First-principles data

Formula & Symmetry & System & Functional & Remark & Result \\
\hline
ordered Ge$_{2.5}$Si$_{0.5}$N$_{4}$ & R$\bar{3}$m & V$_\text{N}^{×}$ (next to 4 Ge), 28 atoms per supercell, pure elements as reference & DFT (r2SCAN) & - & energy of formation 3.25 eV \\
hafnium germanate (HfGeO$_{4}$) & Cmmm & Si$_\text{Ge}$, 1/4 substitution & AM05 & doubtful: it includes the strain energy of another functional's geometry & substitution energy E$_{sub}$ -2.49 eV \\
IrNa$_{4}$O$_{4}$ (001) & I4/m & 9.5 Å thick film & DFT (PBE) & doubtful & surface energy per unit area 0.71 J/m^2 \\
ReCrCaSrO$_{6}$ & F$\bar{4}$3m & - & PET-OMat-S (machine-learned potential) & doubtful: the cell and its end members may not have kept one structure & ΔH$_{mix}$ relative to Sr$_{2}$CrReO$_{6}$ (Fm$\bar{3}$m) and Ca$_{2}$CrReO$_{6}$ (Fm$\bar{3}$m) 2.210 meV/atom \\